Calculated properties

Calculations on one H2O molecule in a-Si:H with 10 at.% H (H₁₂Si₁₀₈ model) (at one cell's lowest site, centred 2.66 Å from the nearest atom of the undisturbed glass, closest contact H to H 1.77 Å) with rev-vdW-DF2 on r2SCAN+rVV10 geometries (remark: not checked against measurements; a learned potential made the glass; bonds of the glass change; for the intact gas, which may also react with the glass) yield a solution energy (from the free gas, negative if bound) of -0.57 eV.
With HSE06 on r2SCAN geometries, we obtain for interstitial Mo in amorphous HfSiO₄ (charge +2, Fermi level at mid-gap, mean over cells' lowest sites) (remark: not checked against measurements; a learned potential made the glass) a solution energy (against a free Mo atom) of -4.02 eV.
With DFT (r2SCAN), we obtain for a copper-on-tantalum substitution (CuTa) in TaC (tantalum monocarbide) (Fm3̄m) (rich limits set by the pure elements or spontaneous vacancies, ignoring other compounds) (remark: not checked against measurements) a solution energy (Ta-rich, Cu from bulk Cu) of 3.07 eV and a solution energy (C-rich, Cu from bulk Cu) of 2.44 eV.
With DFT (r2SCAN), we obtain for an aluminum-on-carbon substitution (AlC) in MoC (molybdenum monocarbide) (P6̄m2) (rich limits set by the pure elements or spontaneous vacancies, ignoring other compounds) (remark: not checked against measurements) a solution energy (Mo-rich, Al from bulk Al) of 5.08 eV and a solution energy (C-rich, Al from bulk Al) of 5.50 eV.
With RPBE on r2SCAN geometries, we obtain for Ru on P's site in MoP (P-6m2) (rich limits set by the pure elements or spontaneous vacancies, ignoring other compounds) (remark: not checked against measurements) a solution energy (Mo-rich, Ru from bulk Ru) of 2.98 eV and a solution energy (P-rich, Ru from bulk Ru) of 4.24 eV.
Calculations on S bound to the Ni vacancy in NiSi (nickel monosilicide) (Pnma) (S next to 4 Si and 1 Ni, including the vacancy's formation, S taken from H2S with release of H2, removed Ni referred to the pure element) with DFT (r2SCAN) (remark: not checked against measurements) yield a solution energy (without zero-point energy) of 3.79 eV and a solution energy (with zero-point energy) of 3.71 eV.
With PBEsol on r2SCAN geometries, we obtain for an extra Ga atom in porous organosilicate glass (SiCOH) with two methyl groups to three Si (charge 0, mean over cells' lowest sites) (remark: not checked against measurements; the glass is a bond-switching model) a solution energy (against bulk Ga) of 2.62 eV and a solution energy (against a free Ga atom) of -0.45 eV.
With r2SCAN+rVV10 on rescaled r2SCAN geometries, we obtain for P bound to the Cu vacancy in CuAl₂ (copper dialuminide) (I4/mcm) (P next to 2 Cu and 8 Al, including the vacancy's formation, P taken from P2 gas, removed Cu referred to the pure element) (remark: not checked against measurements) a solution energy (without zero-point energy) of -0.14 eV and a solution energy (with zero-point energy from r2SCAN) of -0.12 eV.
With PBEsol on r2SCAN geometries, we obtain for Ag on N's site in WN (Pm-3m) (rich limits set by the pure elements or spontaneous vacancies, ignoring other compounds) (remark: not checked against measurements) a solution energy (W-rich, Ag from bulk Ag) of 4.23 eV and a solution energy (N-rich, Ag from bulk Ag) of 5.32 eV.
Calculations on an interstitial Cu solute atom in hydrogen-containing amorphous silicon nitride (SiN:H, 20% H) (charge 0, mean over cells' lowest sites) with DD-PBE0 on r2SCAN geometries (remark: not checked against measurements; the glass is a bond-switching model; the glass settled further in some cells; the guest binds to a flaw of the glass in some cells) yield a solution energy (against a free Cu atom) of -0.97 eV.
With optB86b-vdW on r2SCAN geometries, we obtain for W on Ta's site in Ta2AlC (P63/mmc) (remark: not checked against measurements) a solution energy (against bulk W and bulk Ta) of 1.04 eV.
With r2SCAN+rVV10 on r2SCAN geometries, we obtain for an interstitial Zn solute atom in hydrogenated amorphous silicon carbonitride SiCN:H (39% H) (charge +2, Fermi level at mid-gap, mean over cells' lowest sites) (remark: not checked against measurements; the glass is a bond-switching model; the glass settled further in some cells) a solution energy (against bulk Zn) of 3.10 eV and a solution energy (against a free Zn atom) of 1.42 eV.
Calculations on one CO2 molecule in amorphous Si4O5N2 (at one cell's lowest site, centred 2.7 Å from the nearest atom of the undisturbed glass, closest contact C to O 2.74 Å) with r2SCAN+rVV10 (remark: not checked against measurements; a learned potential made the glass; for the intact gas, which may also react with the glass) yield a solution energy (from the free gas, negative if bound) of -0.46 eV and a zero-point correction to the solution energy of 0.04 eV.
With r2SCAN+rVV10 on rescaled r2SCAN geometries, we obtain for F bound to the N vacancy in TaN (tantalum mononitride) (P6̄m2) (F next to 6 Ta and 8 N, including the vacancy's formation, F taken from F2 gas, removed N referred to the pure element) (remark: not checked against measurements) a solution energy (without zero-point energy) of 2.79 eV and a solution energy (with zero-point energy from r2SCAN) of 2.82 eV.
Calculations on Cl bound to the Al vacancy in Mo₃Al (Pm3̄n) (Cl next to 11 Mo, including the vacancy's formation, Cl taken from HCl with release of H2, removed Al referred to the pure element) with RPBE on rescaled r2SCAN geometries (remark: not checked against measurements) yield a solution energy (without zero-point energy) of 5.62 eV and a solution energy (with zero-point energy from r2SCAN) of 5.60 eV.
With DFT (r2SCAN), we obtain for O bound to a monovacancy in Rh (metallic rhodium) (Fm3̄m) (O next to 3 Rh, including the vacancy's formation, O taken from H2O with release of H2) (remark: not checked against measurements) a solution energy (without zero-point energy) of 3.80 eV and a solution energy (with zero-point energy) of 3.58 eV.
Calculations on a ruthenium-on-niobium substitution (RuNb) in NbC (niobium(IV) carbide) (Fm3̄m) with optB86b-vdW on r2SCAN geometries (remark: not checked against measurements) yield a solution energy (against bulk Ru and bulk Nb) of 3.22 eV.
Calculations on one CO molecule in organosilicate glass (SiCOH) with CH2 as a quarter of its bridges (modelled as Si32C16O48H32) (at one cell's lowest site, centred 2.8 Å from the nearest atom of the undisturbed glass, closest contact O to H 2.82 Å) with r2SCAN on r2SCAN+rVV10 geometries (remark: not checked against measurements; the glass is a bond-switching model) yield a solution energy (from the free gas, negative if bound) of -0.08 eV.
Calculations on interstitial N in TiSi2 (Fddd) (most stable site, N next to 2 Si and 1 Ti, N taken from N2 gas) with r2SCAN+rVV10 on rescaled r2SCAN geometries (remark: not checked against measurements) yield a solution energy (without zero-point energy) of 0.47 eV and a solution energy (with zero-point energy from r2SCAN) of 0.51 eV.
Calculations on one H2O molecule in HfO₂ (amorphous) (at one cell's lowest site, centred 2.1 Å from the nearest atom of the undisturbed glass, closest contact H to O 1.33 Å) with r2SCAN+rVV10 (remark: not checked against measurements; a learned potential made the glass; for the intact gas, which may also react with the glass) yield a solution energy (from the free gas, negative if bound) of -0.39 eV and a zero-point correction to the solution energy of 0.10 eV.
With r2SCAN on rescaled RPBE geometries, we obtain for an oxygen interstitial (Oᵢ) in Co (cobalt metal) (Fm3̄m) (ferromagnetic, most stable site, O next to 6 Co, O taken from H2O with release of H2) (remark: the same calculation in RPBE missed its lab check on heats of solution; this functional tends to overestimate metals' moments) a solution energy (without zero-point energy) of 2.19 eV and a solution energy (with zero-point energy from RPBE) of 1.97 eV.
With rev-vdW-DF2 on r2SCAN+rVV10 geometries, we obtain for one NO molecule in non-crystalline SiCN hydrogenated to 21 at.% H (cell formula Si₄₆N₃₂C₂₆H₂₈) (at one cell's lowest site, centred 2.27 Å from the nearest atom of the undisturbed glass, closest contact N to H 2.18 Å) (remark: not checked against measurements; the glass is a bond-switching model; the search can miss sites where the gas takes an electron or reacts; for the intact gas, which may also react with the glass; the gas is partly an ion, which semilocal DFT favours; another electronic state may be lower) a solution energy (from the free gas, negative if bound) of -0.62 eV.
With PBE0-D3(BJ) on r2SCAN+rVV10 geometries, we obtain for one CO2 molecule in SiO₂ glass with six Si atoms per OH group (represented by Si₃₆O₇₅H₆) (at one cell's lowest site, centred 2.77 Å from the nearest atom of the undisturbed glass, closest contact O to H 2.69 Å) (remark: not checked against measurements; the glass is a bond-switching model) a solution energy (from the free gas, negative if bound) of -0.36 eV.
With RPBE on rescaled r2SCAN geometries, we obtain for a carbon interstitial (Cᵢ) in TiAl₃ (titanium trialuminide) (I4/mmm) (most stable site, C next to 4 Al and 2 Ti, C taken from CH4 with release of H2) (remark: not checked against measurements) a solution energy (without zero-point energy) of 1.87 eV and a solution energy (with zero-point energy from r2SCAN) of 1.34 eV.